Computed values

| formula | system | functional | remark | result |
|---|---|---|---|---|
| OH-terminated amorphous SiO2 (4.1 OH/nm²) | reaction O-H* + O-SiMe2Cl* → (O)2SiMe2* + HCl (later ligand exchange; following O-H* + SiMe2Cl2 → O-SiMe2Cl* + HCl; the grafted Si is bonded to one O of the surface), cell cross-section 1.45 nm² parallel to the surface | transition-state theory on RPBE//r2SCAN+rVV10 | r2SCAN+rVV10 missed its lab check on barriers; one patch of a glass that a learned potential made | log10 of k in 1/s for the activated step at a temperature of 100 °C -6.4; log10 of k in 1/s for the activated step at a temperature of 200 °C -2.6; log10 of k in 1/s for the activated step at a temperature of 300 °C -0.1; log10 of k in 1/s for the activated step at a temperature of 400 °C 1.6 |
| (111) surface of germanium with every outermost atom terminated by a single hydrogen atom | etch step (*Ge)SiCl3 + HF(g) + H2O(g) → *GeH + H2O(g) + SiCl3F(g) (HF breaking the last Si-Ge back bond, with H2O as the proton's relay), computational cell spanning 1.25 nm² in the surface plane | transition-state theory on HSE06-D3(BJ)//r2SCAN+rVV10 | r2SCAN+rVV10 missed its lab check on barriers | base-10 logarithm of the first-order rate constant in s⁻¹ for reaction of the adsorbed reactant at 25 °C -20.0; base-10 logarithm of the first-order rate constant in s⁻¹ for reaction of the adsorbed reactant at 250 °C -7.1; base-10 logarithm of the first-order rate constant in s⁻¹ for reaction of the adsorbed reactant at 600 °C -0.4 |
| β-Si3N4(0001) with 6.0 NH2 and 6.0 NH per nm² | reaction N-GaEt2* + NH3 + NH3 → N-GaEt(NH2)* + C2H6 + NH3 (co-reactant's ligand exchange; following N-H* + GaEt3 → N-GaEt2* + C2H6; the grafted Ga is bonded to one N and one NH2 of the surface), 1.50 nm² cell | transition-state theory on HSE06-D3(BJ)//r2SCAN+rVV10 with a ωB97M-V cluster correction | r2SCAN+rVV10 missed its lab check on barriers | log10 of the first-order rate constant in s⁻¹ for barrier crossing from the adsorbed state at 100 °C -14.7; log10 of the first-order rate constant in s⁻¹ for barrier crossing from the adsorbed state at 200 °C -9.4; log10 of the first-order rate constant in s⁻¹ for barrier crossing from the adsorbed state at 300 °C -5.9; log10 of the first-order rate constant in s⁻¹ for barrier crossing from the adsorbed state at 400 °C -3.5 |
| (110) surface of silicon with every outermost atom terminated by a single hydrogen atom | etch step (*Si)(*SiH)2SiH + H2O(g) + NH3(g) → (*Si)(*SiH)2Si(OH) + H2(g) + NH3(g) (H2O replacing H, with NH3 as the proton's relay), computational cell spanning 1.25 nm² in the surface plane | transition-state theory on HSE06-D3(BJ)//r2SCAN+rVV10 with a ωB97M-V cluster correction | r2SCAN+rVV10 missed its lab check on barriers | base-10 logarithm of the first-order rate constant in s⁻¹ for reaction of the adsorbed reactant at 25 °C -9.8; base-10 logarithm of the first-order rate constant in s⁻¹ for reaction of the adsorbed reactant at 250 °C -1.4; base-10 logarithm of the first-order rate constant in s⁻¹ for reaction of the adsorbed reactant at 600 °C 2.9 |